Computed values

DFT-PBEsol run on Fe13InGa2 (Amm2) finished: theoretical band gap = 0.00 eV
DFT-PBEsol run on PbFCl-type yttrium oxide chloride, (100) facet, 9.7-Å-thick slab finished: EA = 1.59 eV
r²SCAN+SOC run on ZrCuSn (P6_3mc), neutral copper monovacancy, supercell size: 36 atoms finished: electronic density of states near the Fermi level (within about 0.4 eV) = 0.375 states/eV per atom
DFT-PBEsol run on SrPdP (P-6m2), (11-20) facet, 8.2-Å-thick slab finished: work function Φ = 3.47 eV
SevenNet-l3i5 (machine-learned potential) run on Pd2CuAl3 (P-3m1), neutral aluminum monovacancy (14-fold site), 36-atom supercell, elemental reference states finished: E_form = 1.04 eV
DFT (LDA) run on VMoAs4 (Cm), tin-for-arsenic substitution (next to 3 As, 2 Mo and 1 V), substituted fraction x = 1/24 finished: electronic density of states near the Fermi level (within about 0.4 eV) = 0.458 states/eV per atom
DFT-HSE06 run on ZnCdMnNbO6 (P1) finished: modulus of rigidity (Hill average) = 70.15 GPa, E_Hill = 181.2 GPa, maximum local spin moment = 3.450 Bohr magnetons, mixing enthalpy with respect to P1 Zn2MnNbO6 and P1 Cd2MnNbO6 = 13.45 meV per atom, VRH Poisson's ratio = 0.291, polycrystalline longitudinal sound velocity = 6.205 km/s
DFT-PBEsol run on scrutinyite (plumbic oxide), indium-for-lead substitution, substituted fraction x = 1/8 finished: ΔE_sub = -0.04 eV
rVV10 run on NbMo3S7Se (Pm), neutral native molybdenum interstitial, supercell size: 24 atoms (remark: doubtful: the cells may differ in a second way, such as a distortion that only some of them made, so their differences needn't come from the stated change) finished: electronic density of states near the Fermi level (within about 0.4 eV) = 0.289 states/eV per atom
HLE16 run on MgIn2HfO6 (R3), neutral Mg vacancy, 40-atom cell finished: total spin moment m_s of the cell = 2 Bohr magnetons, maximum local spin moment = 0.402 Bohr magnetons
DFT-r2SCAN run on ordered Mo0.5W0.5Pt (C2/m) finished: mass density = 18.25 g/cc, mean nearest-neighbour (NN) spacing = 2.738 angstrom, unit cell dimension a = 8.971 angstrom, lattice parameter b = 5.476 angstrom, length of lattice vector c = 6.690 angstrom, angle β between the conventional lattice vectors a and c = 132.1 °
DFT-PBEsol run on NbW3Rh4Ni8 (I4/mmm) finished: atomic volume = 12.5 Å^3/atom
PET-OMat-S (machine-learned potential) run on LaNiAgSi2 (P4/nmm) (remark: without LO-TO splitting) finished: highest phonon wavenumber at q = 0 (without LO–TO splitting) = 329 cm⁻¹
HSEsol run on Ti4Co5Cu (P4/mmm), (110) facet, 8.4-Å-thick slab finished: electronic density of states near the Fermi level (within about 0.2 eV) = 0.365 states/eV per atom
SCAN run on Y5Ir2Sb (I4/mcm), lanthanum-for-yttrium substitution (3-fold site), x_La = 10% finished: electronic density of states near the Fermi level (within about 0.4 eV) = 0.824 states/eV per atom
rev-vdW-DF2 run on ordered PbS0.4Te0.6 (C2/m), selenium-for-tellurium substitution (site 1 of 2), substituted fraction x = 1/9 finished: ΔE_sub = -0.31 eV
DFT-HSE06 run on Ti2SnN (R3m), (11-20) facet, 6.1-Å-thick slab finished: electronic density of states near the Fermi level (within about 0.2 eV) = 0.380 states/eV per atom
DFT-HSE06 run on MnCo4 (I4/m), (110) facet, 11.6-Å-thick slab (remark: doubtful: it includes the strain energy of another functional's geometry) finished: surface formation energy = 2.04 J m⁻²
DFT-r2SCAN run on Sb6STe8, neutral Sb vacancy (site 3 of 3) in a sheet, 30-atom cell finished: thickness between the outermost atoms = 7.593 angstrom, average nearest-neighbor outward relaxation at the defect site = 0.020 angstrom, maximum host-atom displacement = 0.343 angstrom
rev-vdW-DF2 run on FrSeO2F (P2_1/m), (010) facet, 16.5-Å-thick slab (remark: doubtful: it includes the strain energy of another functional's geometry) finished: surface formation energy = 0.23 J m⁻²
r²SCAN+D4 run on wurtzite BP (P63mc), (10-10) surface, 8.3 Å film finished: theoretical band gap = 0.91 eV; vs expt.: bulk BP (sphalerite): band gap = 2.1 eV (298 K, approximate)
DFT-PBEsol run on CaAuZn2Ga (Fmm2) finished: elastic Debye temperature θ_D = 191.9 K
WC run on Ga5N2PAs2 (R3m), (11-20) surface, 3.6 Å film finished: valence band maximum below the vacuum level = 5.51 eV
DFT-HSE06 run on β-platinic oxide, (001) facet, 6.3-Å-thick slab (remark: doubtful) finished: theoretical E_g (direct) = 0.793 eV
DFT-r2SCAN run on trilithium niobate (Pmn2_1) finished: electron effective mass m* = 4.07 m_e
HSE06+D3(BJ) run on USb2O6 (C2/m), nanosheet, 2-layer stack finished: theoretical band gap = 3.12 eV
DFT-HSE06 run on MgYSn2 (I-42m), neutral magnesium-on-yttrium antisite defect (12-fold site), supercell size: 32 atoms finished: electronic density of states near the Fermi level (within about 0.4 eV) = 0.230 states/eV per atom
WC run on Ni6Zn2C (Fm-3m), silver-for-zinc substitution, substituted fraction x = 1/8 (remark: doubtful) finished: electronic density of states near the Fermi level (within about 0.4 eV) = 0.675 states/eV per atom
BEEF-vdW run on Co2Pt, (110)-oriented film, ~7 Å thick ({100} of the parent cubic lattice) finished: magnetization M = 1.35 Bohr magnetons per atom
DFT-PBEsol run on K2SiH6 (P-3m1), (11-20) surface, 10.6 Å film finished: valence band maximum below the vacuum level = 3.70 eV
DFT-PBEsol run on ScNbSi (P4/nmm), (100) facet, 9.6-Å-thick slab finished: work function Φ = 3.77 eV
DFT-r2SCAN run on Hf4C2SiGe (P-6m2), neutral Ge-on-C antisite, 32-atom cell finished: average nearest-neighbor outward relaxation at the defect site = 0.173 angstrom, maximum host-atom displacement = 0.177 angstrom